DFT-r2SCAN gives thallium tetrafluoroaluminate (space group P4/mmm) a formation enthalpy of -3.25 eV per atom.

r²SCAN+rVV10 gives Pt3In2Ga (space group P6/mmm) a magnetic moment of 0.00 Bohr magnetons per atom.